{"compound": "NiSe", "space_group": "P4/nmm", "system": "sheet, 3 layers", "method": "PBE+D3(BJ)", "DOS within ~0.2 eV of E_F [states/eV per atom]": 1.253}
{"compound": "PdCrSb2", "system": "(10-10) film, thickness ~7 Å, As replacing the outermost Sb atoms", "method": "DFT (PBEsol)", "magnetic moment [Bohr magnetons per atom]": 0.70}
{"compound": "TaPbSe2", "space_group": "P-6m2", "system": "W-on-Ta substitution, doped with 25% tungsten", "method": "DFT (r2SCAN)", "DOS within ~0.4 eV of E_F [states/eV per atom]": 0.225}
{"compound": "alpha-SnO", "system": "In-on-Sn substitution, sublattice concentration 1/16", "method": "rev-vdW-DF2", "ΔE_sub [eV]": 0.47}
{"compound": "m-ZrO2", "system": "(1 0 0) face, 5.1 Å thick", "method": "rigid-ion Morse (force field)", "surface energy [J/m²]": 2.60, "measured": "ZrO2 (monoclinic, P21/c): mean surface energy = 1.9 J/m² (surface enthalpy, derived from calorimetric data)"}
{"compound": "InAlPSb", "space_group": "R3m", "system": "neutral Sb-site vacancy, 28-atom host supercell, chemical potentials taken from the elemental phases", "method": "AM05", "remark": "doubtful: it includes the strain energy of another functional's geometry", "energy of formation [eV]": 0.38}
{"compound": "HfS3", "space_group": "P21/m", "method": "PBE+D3(BJ)", "hole effective mass (harmonic mean over directions) [m_0]": 0.699}
{"compound": "HfZrO3Te", "system": "neutral O-site vacancy (site 3 of 3) in a sheet, simulation box of 24 atoms", "method": "HSE06@PBE", "remark": "doubtful", "calculated largest spacing between adjacent energy levels near the Fermi level [eV]": 1.164}
{"compound": "Cd2ZnTe3", "space_group": "Cm", "system": "Ga-on-Cd substitution, sublattice concentration 1/10", "method": "DFT (r2SCAN)", "calculated largest spacing between adjacent energy levels near the Fermi level [eV]": 0.990, "calculated HOMO-LUMO gap [eV]": 0.000}
{"compound": "Ga3Al3P5As", "space_group": "P1", "system": "neutral P-site vacancy (site 2 of 5), simulation box of 24 atoms", "method": "MS2", "remark": "doubtful", "total magnetization of the cell [μB]": 0.001, "maximum spin magnetic moment on a single atom [μB]": 0.000}
{"compound": "Hf2ZrTi2N5", "space_group": "C2/m", "method": "PET-OMAD-S (machine-learned potential)", "arithmetic mean of the Voigt and Reuss shear moduli [GPa]": 147.2, "Hill Young's modulus E_H [GPa]": 370.4, "isotropic Poisson ratio (VRH)": 0.259, "longitudinal sound velocity v_l (polycrystalline) [km s⁻¹]": 6.884, "polycrystalline transverse sound velocity [km s⁻¹]": 3.929, "Debye temperature (elastic) [K]": 590.0}
{"compound": "LiCrSSe", "space_group": "R3m", "system": "(11-20) surface, 5.4 Å film", "method": "vdW-DF-cx", "magnetic moment [Bohr magnetons per atom]": 0.75}
{"compound": "AuGa", "space_group": "Pnma", "system": "(0 0 1) face, 12.7 Å thick", "method": "DFT (PBEsol)", "mean nearest-neighbour (NN) spacing [Å]": 2.604, "film thickness (nucleus to nucleus) [Å]": 11.33, "minimum atomic pair distance r_min [Å]": 2.569}
{"compound": "InGaAl10As12", "space_group": "Amm2", "method": "SevenNet-l3i5 (machine-learned potential)", "cell volume per atom [Å³ per atom]": 24.1}
{"compound": "NbVCO", "space_group": "R3m", "system": "(11-20) face, 9.1 Å thick", "method": "r2SCAN+rVV10", "DOS within ~0.2 eV of E_F [states/eV per atom]": 0.580}
{"compound": "LuF3", "space_group": "P-3m1", "system": "(11-20) face, 3.9 Å thick", "method": "DFT (r2SCAN)", "EA [eV]": 1.84}
{"compound": "ordered In0.5Ga0.5Te", "space_group": "P63mc", "system": "sheet, 3-layer slab", "method": "PBE+D4", "remark": "doubtful", "IP [eV]": 4.67}
{"compound": "SbAlSe3", "space_group": "P3m1", "system": "Ti-on-Sb substitution, doped with 14.3% titanium", "method": "PBE+D3(BJ)", "cell length a [Å]": 3.915, "unit-cell edge length c [Å]": 9.661, "⟨d_NN⟩ (dopant site, 6-fold coordination) [Å]": 2.604, "lattice volume change on a per-atom basis [%]": -1.619}
{"compound": "Ga2NP", "space_group": "R3m", "system": "(11-20) face, 3.6 Å thick", "method": "optB88-vdW", "calculated minimum direct band gap [eV]": 2.442}
{"compound": "ordered Ge1.5Si1.5N4", "space_group": "R3", "system": "neutral N-site vacancy (next to 1 Ge and 2 Si), 28-atom host supercell, chemical potentials taken from the elemental phases", "method": "DFT (PBE)", "remark": "doubtful: it includes the strain energy of another functional's geometry", "energy of formation [eV]": 3.62}
{"compound": "Pt", "system": "(001) film, about 10 Å thick, with Ni for the outermost Pt", "method": "DFT (PBE)", "DOS within ~0.2 eV of E_F [states/eV per atom]": 1.504, "spin polarisation of the electronic states near the Fermi level [%]": -52.88, "maximum spin magnetic moment on a single atom [μB]": 0.910}
{"compound": "Hf5Zr2NbN8", "space_group": "Pm", "system": "O substituting for N (site 4 of 8), 12.5% O", "method": "DFT (PBEsol)", "DOS within ~0.4 eV of E_F [states/eV per atom]": 0.308}
{"compound": "VPBr", "space_group": "P63mc", "system": "Cl-on-Br substitution, sublattice concentration 1/8", "method": "DFT-LDA", "remark": "doubtful: it includes the strain energy of another functional's geometry", "ΔE_sub [eV]": -0.45}
{"compound": "Zn2PBr", "space_group": "P3m1", "method": "SevenNet-l3i5+D3(BJ) (machine-learned potential)", "arithmetic mean of the Voigt and Reuss shear moduli [GPa]": 13.03, "Hill Young's modulus E_H [GPa]": 35.20, "elastic modulus C11 [GPa]": 84.41, "elastic modulus C12 [GPa]": 42.64, "elastic modulus C13 [GPa]": 15.58, "elastic modulus C33 [GPa]": 54.57}
{"compound": "TiTaTe4", "space_group": "P-3m1", "system": "neutral Te-site vacancy (next to 3 Ti), 24-atom host supercell, chemical potentials taken from the elemental phases", "method": "PBE+D3(BJ)", "energy of formation [eV]": 2.94}
{"compound": "CdHgZn2S4", "space_group": "P3m1", "system": "neutral Zn antisite on the Cd site, 32-atom host supercell, chemical potentials taken from the elemental phases", "method": "DFT (PBE)", "energy of formation [eV]": -0.33}
{"compound": "SnPb3O4", "system": "sheet", "method": "MACE-MPA-0 (machine-learned potential)", "E_form [eV atom⁻¹]": -1.30}
{"compound": "Al", "space_group": "Fm-3m", "system": "(0 0 1) face, 6.1 Å thick", "method": "DFT (r2SCAN)", "calculated band gap [eV]": 0.00, "measured": "bulk Al (Fm-3m): band gap = 0 eV (a metal, no gap)"}
{"compound": "Ta3Ge4Si2", "space_group": "C2", "system": "(0 0 1) face, 6.7 Å thick", "method": "optB86b-vdW", "DOS within ~0.2 eV of E_F [states/eV per atom]": 0.897}
{"compound": "BiSb3Se2Te4", "space_group": "Cm", "system": "sheet, 1 layer", "method": "hybrid DFT (HSE06)", "calculated band gap [eV]": 1.07}
{"compound": "ordered Sc0.75In0.25N", "space_group": "C2/m", "system": "(0 1 0) face, 8.0 Å thick", "method": "DFT (PBEsol)", "surface energy [J/m²]": 2.61}
{"compound": "ZrTi2N3", "space_group": "P-3m1", "system": "Ta-on-Zr substitution, sublattice concentration 1/4", "method": "MACE-MPA-0 (machine-learned potential)", "ΔE_sub [eV]": 1.24}